Sn₂NiCu₃Ag₂ (Pm, no. 6), +3% (100) biaxial strain; PET-OMat-S (machine-learned potential); mean atomic volume: 16.1 Å^3/atom
WMo3S4Se4 (P3m1); GFN1-xTB (tight binding) (remark: doubtful: it relaxed to a cell whose proportions differ from the given one's by over 8%); mean atomic volume: 18.6 Å^3/atom
SnHfPb₂O₆ (Pmm2, no. 25); PBEsol; mean atomic volume: 13.9 Å^3/atom
WMoN₂ (P4/mmm, no. 123), under 2.5 GPa pressure; PET-MAD-S 1.6 (machine-learned potential); mean atomic volume: 10.1 Å^3/atom
Pb₂SeTe (R-3m, no. 166); PBE; mean atomic volume: 33.0 Å^3/atom
Sr2TiRuO6 (I4/m); PBE; mean atomic volume: 12.3 Å^3/atom
CuAu-ordered GaAlN2 (P-4m2); LDA; mean atomic volume: 10.7 Å^3/atom
Ga₂CO (P3m1, no. 156), -1.5% [11-20] uniaxial strain; PET-OMat-S (machine-learned potential); mean atomic volume: 12.7 Å^3/atom